First-principles data

Q: What does r2SCAN ΔSCF give for a Zn atom (neighbours O at 1.97, 2.00 and 2.04 Å; H at 1.63 Å; nearest metal Zn at 2.67 Å; 1.63 Å from the defect) at an O vacancy holding two H (charge +2; as one H on metal and a hydroxyl; the missing O was bonded to 2 In and 2 Zn; nearest metals Zn at 1.9 Å, Zn at 2.0 Å, In at 2.3 Å, In at 2.7 Å and Ga at 3.5 Å) in amorphous InGaZnO4 of low density (5.24 g/cm³) (remark: not checked against measurements; a learned potential made the glass; without the cell's charged background, about 0.2 eV higher per unit of positive charge)?
A: The ΔEB(Zn 2p) with respect to the pristine-film Zn average is 0.63 eV.